AlAu2Cu in No. 123; DFT-LDA; K_0 171 GPa
InLuZn in No. 189, lattice parameters set to MgLuZn values; r²SCAN (remark: without LO-TO splitting); top zone-centre optical mode 175 cm^-1
ordered Cd0.2Mg0.8O in No. 119; evGW0@r2SCAN; theoretical band gap E_g 3.93 eV
Ba2IrNZn in No. 123; r²SCAN; formation energy from the elements -0.49 eV per atom
B-V2O5 in C2/c; r2SCAN+D3(BJ); mean clamped-ion dielectric constant 7.941; orientationally averaged refractive index in the long-wavelength limit 2.818 [experiment: V2O5 (Pmmn): electronic permittivity = 4, refractive index = 2.42]
Al2InNP2 in No. 44; r²SCAN; frequency of the lowest Γ-point optical mode (negative values denote imaginary frequencies) 125.9 cm^-1; mean phonon thermal conductivity κ_ph at a temperature of 300 K 29.70 W m-1 K-1; κ_l,avg (300 K, no isotope scattering) 29.78 W m-1 K-1
Rh3Sn in No. 194; AM05; V/N 14.8 A^3/atom
CdF6ScTl in No. 149, lattice parameters set to CsScCdF6 values; HSE; theoretical minimum vertical band gap 6.434 eV
Cu5Ga in No. 65; MACE-MPA-0 (machine-learned potential); K_0 124 GPa
MgSc2GeO6 in P-3m1; HSE; theoretical band gap E_g 0.87 eV
AlAs3Ga2InSb in No. 38, +4.5% isotropic strain within the (001) plane; HSE; theoretical minimum vertical band gap 0.314 eV; ΔE vs. the undeformed cell 31.24 meV atom⁻¹; ⟨σ_∥⟩ (tension positive) 4.057 GPa
C2InKO6 in No. 148; SevenNet-0 (machine-learned potential) (remark: without LO-TO splitting); top zone-centre optical mode 1337 cm^-1
B2Co3Ho in No. 191, +3% strain applied along the [11-20] axis; SevenNet-l3i5 (machine-learned potential); ΔE vs. the undeformed cell 5.974 meV atom⁻¹; longitudinal stress in uniaxial tension (+) or compression (−) 5.771 GPa
H2LaO2Y in No. 115; MS1; formation energy from the elements -2.39 eV per atom
B2NbO6Rb in No. 148; r2SCAN+D3(BJ)-ATM; theoretical minimum vertical band gap 2.718 eV
In2N5Sc2Y in No. 160; GGA-PBEsol; formation energy from the elements -1.09 eV per atom